Computed values

Within r2SCAN+rVV10, a free-standing (101) film of 6 cation layers cut from tetragonal (P42/nmc) HfO2 (indexed on a 3.6 × 3.6 × 5.2 Å cell, with 2 H2O taken up on each face, doped with 2 N for O and 1 O vacancy per 45 Å² cell, dopants in the outermost cation layer at the face with the lower vacuum level before doping) (remark: this method missed its lab check; the doped film is only metastable) is found to have a segregation energy from the film's middle (negative if favorable) of -1.062 eV per N.